With r2SCAN+rVV10, we obtain for C12H36Cl2P4W in I-42m a saturation magnetic polarisation J<sub>s</sub> of 0.045 T. Calculations on the 237Np Mössbauer spectrum of Tl3La3NpS8 in R-3m with r2SCAN+rVV10 yield an isomeric shift of Np referred to NpAl<sub>2</sub> of -3 mm/s. Calculations on C<sub>24</sub>H<sub>30</sub>N<sub>6</sub>O<sub>6</sub>S<sub>2</sub> in P-1 with r2SCAN+rVV10 yield an average volume per atom of 9 Å³/atom. Calculations on Mg2Pt4B in Cmmm with DFT (r2SCAN) (remark: elastically unstable) yield a ρ of 13.4 g/cm³. With r2SCAN+rVV10, we obtain for the 121Sb Mössbauer parameters of La<sub>2</sub>SrSbN in P4/mmm an isomeric shift of Sb referred to InSb of 1.64 mm/s, an eQV_zz(Sb) of -0.46 mm/s, an EFG tensor eigenvalue V<sub>zz</sub> for Sb of 1.06 ×10²¹ V/m² and an asymmetry parameter η of the Sb EFG tensor of 0.00. Calculations on BaTeO4 in P21/c with DFT (r2SCAN) yield an electron effective mass along [010] of 0.53 m_0, an electron mass 5° off the ab-plane normal of 0.60 m_0 and an electron effective mass at 5° from the a axis of 0.73 m_0. With r2SCAN+U, we obtain for Ca2MnVO6 in P21/m a m*<sub>DOS</sub> (electrons) of 3.7 m_0, an effective DOS N<sub>c</sub> (T = 300 K) of 1.8e+20 cm⁻³, a separation between the lowest conduction band and the next one of the same spin of 0.04 eV, a hole effective mass m<sub>h</sub>* of 4.4 m_0, a m<sub>dh</sub>* of 9.5 m_0 and a VB effective density of states at room temperature of 7.4e+20 cm⁻³. Calculations on MnK<sub>6</sub>Se<sub>4</sub> in P6<sub>3</sub>mc with r2SCAN+rVV10 yield a m*<sub>DOS</sub> (electrons) of 0.39 m_0, an effective DOS N<sub>c</sub> (T = 300 K) of 6.1e+18 cm⁻³, a separation between the lowest conduction band and the next one of the same spin of 1.07 eV, a hole effective mass m<sub>h</sub>* of 5.2 m_0, a m<sub>dh</sub>* of 7.8 m_0 and a VB effective density of states at room temperature of 5.5e+20 cm⁻³. Calculations on Rb4CuGe2O7 in P-1 with r2SCAN+U yield a nearest-neighbour bond length d(Ge–O) of 1.71 Å, a nearest-neighbour bond length d(Cu–O) of 1.97 Å and a nearest-neighbour bond length d(Rb–O) of 2.79 Å. Calculations on RbI4Br in P-1 with r2SCAN+rVV10 yield an E<sub>hull</sub> of 67 meV per atom, a cohesive energy (E<sub>coh</sub>) of 1.96 eV per atom, a ρ of 4.10 g/cm³ and a ΔE<sub>f</sub> with SOC of -0.598 eV per atom. Calculations on Au<sub>2</sub>Y<sub>7</sub>Te<sub>2</sub> in Imm2 with DFT (r2SCAN) yield a mean net atomic charge of Y from Bader analysis of 1.34 e, a mean net atomic charge of Au from Bader analysis of -2.94 e and a mean net atomic charge of Te from Bader analysis of -1.74 e. With r2SCAN+U, we obtain for Mn<sub>8</sub>O<sub>13</sub>F<sub>3</sub> in P1 a plasma energy ħω_p of 0.49 eV, a r.m.s. Fermi speed of 1.33 ×10⁵ m/s, a λ × ρ<sub>0</sub> of 317 ×10⁻¹⁶ Ω m², a minimum plasma energy ħω_p of 0.43 eV, a largest intraband plasma frequency of 0.55 eV and a best-axis ρλ of 224 ×10⁻¹⁶ Ω m². With DFT (r2SCAN), we obtain for LaSnS3 in Pnma a (ρλ)_max (worst transport axis) of 78.5 ×10⁻¹⁶ Ω m². With DFT (r2SCAN), we obtain for ordered CaSe<sub>0.5</sub>S<sub>0.5</sub> in P4/mmm a B/G of 1.43, a longitudinal acoustic velocity of 5.81 km/s, a shear-wave speed c<sub>s</sub> of 3.49 km/s, an average sound velocity of 3.86 km/s, a T<sub>D</sub> of 395 K and a minimum lattice thermal conductivity of 0.84 W m-1 K-1. Calculations on AgZrSc<sub>2</sub>O in P4/mmm with DFT (r2SCAN) yield a plasma energy ħω_p of 3.17 eV, a r.m.s. Fermi speed of 4.01 ×10⁵ m/s, a λ × ρ<sub>0</sub> of 20.2 ×10⁻¹⁶ Ω m², a minimum plasma energy ħω_p of 2.55 eV, a largest intraband plasma frequency of 4.15 eV and a best-axis ρλ of 12.5 ×10⁻¹⁶ Ω m². With DFT (r2SCAN), we obtain for PdZr<sub>4</sub>Mg in P4/mmm an optical dielectric constant (real part, 633 nm) of -5.0 and an ε<sub>2</sub> at 633 nm of 26.